DFT results

1. La₂Ag₄MgIn [P4/mmm, #123]: SCAN (remark: doubtful: it includes the strain energy of another functional's geometry) enthalpy of mixing ΔH_mix from the Fm3̄m end members LaAg₂In and LaAg₂Mg 4.841 meV/atom
2. 2H-SnS₂, freestanding sheet, 1 layer: DFT (LDA) electron affinity 5.53 eV [lab value: SnS2 (P-3m1): electron affinity 4.24 eV]
3. ZrSnSe₄ [P2/m, #10], freestanding sheet, 3 layers: PBE+D3(BJ) vacuum work function 5.85 eV
4. Ga₃PAsSb(112̄0) surface [P3m1, #156], 6.1 Å film: DFT-PBEsol computed smallest direct gap 0.321 eV
5. 1T-IrTe₂, Te-site I, 1 in 18: PBE+D3(BJ) ΔE_sub -0.05 eV
6. Mo₂CSi(100) surface [Pmn2₁, #31], 6.0 Å film: DFT-r2SCAN mean nearest-neighbour (NN) spacing 2.089 Å, distance between the top and bottom atomic planes of the slab 4.753 Å, closest atom–atom distance 1.900 Å
7. Ru₂SnSeS₂(010) surface [Pc, #7], 6.0 Å film: DFT-PBEsol mean nearest-neighbour (NN) spacing 2.315 Å, distance between the top and bottom atomic planes of the slab 4.713 Å, closest atom–atom distance 2.207 Å
8. NiRu(101) surface [P4/mmm, #123], 10.5 Å film: DFT-PBEsol mean nearest-neighbour (NN) spacing 2.498 Å, distance between the top and bottom atomic planes of the slab 8.295 Å, closest atom–atom distance 2.456 Å
9. MnNiAl(112̄0) surface [P6₃/mmc, #194], 4.1 Å film: SevenNet-l3i5 (machine-learned potential) γ_surf 1.82 J/m2
10. ordered Si₀.₅Ge₀.₅ [Pm, #6], Si-site Al (next to 4 Ge), 1 in 16: DFT-PBE ΔE_sub 0.31 eV
11. NbWSSe₃ [P3m1, #156]: rev-vdW-DF2 a-axis lattice constant 3.345 Å, c 12.74 Å
12. CoAl₇(110) surface [P2/m, #10], 7.2 Å film: DFT-r2SCAN (remark: doubtful) electronic density of states near the Fermi level (within about 0.2 eV) 0.534 states/eV per atom
13. huntite-type LaSc₃B₄O₁₂: DFT-PBE computed maximum gap around the Fermi energy 4.438 eV, computed HOMO-LUMO energy gap ΔEHL 4.438 eV
14. Mn2V2O7 [C2/m], (010) surface, 8.5 Å film: DFT (LDA) γ_surf 0.91 J/m2
15. Ru₃Rh [Pm3̄m, #221]: DFT-PBEsol volume 13.4 Å^3/atom
16. β-Si₃N₄ [P6₃/m, #176], neutral Si self-interstitial, 28-atom cell, Si-rich: PET-OMat-S (machine-learned potential) E_f 6.32 eV